{"formula": "an O vacancy with added S near the interface of amorphous SiO2 on amorphous InGaZnO4 (model 2)", "case": "5.7 Å into the amorphous SiO2 from interface 1", "xc": "HSE06", "remark": "one site in one model", "net spin moment of the cell at charge 0 [Bohr magnetons]": 0.00, "minimum bond length at the S atom (S–Si bond), charge state 0 [Å]": 2.086, "intrinsic atomic orbital charge, S atom, q = 0 [e]": -0.45}